LuYO3 [Pnma] by r2SCAN meta-GGA → bulk modulus 160 GPa